Simulation summary

rev-vdW-DF2 gives SiH3 adsorbed on the CH3O-precovered Si-terminated NbSi2(10-12) surface (7.8 CH3O/nm²) (simulation cell of 1.53 nm² in the surface plane) (remark: the surface itself rearranges; the layer rearranges into a higher form than its reference, and a lower one may exist) a minimum adsorbate–surface Si–Nb distance of 2.60 Å, a shortest Si(adsorbate)–Si(surface) bond length of 2.65 Å, a minimum adsorbate–surface H–Nb distance of 1.90 Å and a longest intra-adsorbate Si-H bond length of 1.68 Å.